Computed values

| crystal | symmetry | case | theory | remark | result |
|---|---|---|---|---|---|
| orthorhombic CaCd2 | Imma | r2SCAN-optimized geometry with lattice parameters a < b < c | DFT-r2SCAN | - | ρ₀λ product along a (constant mean free path approximation) 15.8 ×10⁻¹⁶ Ω m²; product of bulk resistivity and electron mean free path for current along b, with constant mean free path 14.5 ×10⁻¹⁶ Ω m²; (ρ₀λ)_c, constant mean free path 14.5 ×10⁻¹⁶ Ω m²; constant-mean-free-path ρλ (harmonic mean over the three principal axes) 14.9 ×10⁻¹⁶ Ω m² |
| reaction Cu(dmap)2* → Cu(dmap)* + dmap* on Al-terminated θ-CuAl2(001) precovered with 1.1 dmap per nm² | - | 1.83 nm² cell, dmap: 1-dimethylamino-2-propoxide | optB88-vdW//rev-vdW-DF2 | the same calculation in rev-vdW-DF2 missed its lab check on clean surfaces' barriers; the surface itself rearranges; it binds differently on the clean surface | TS energy shift, covered minus clean surface, gas-referenced 0.28 eV |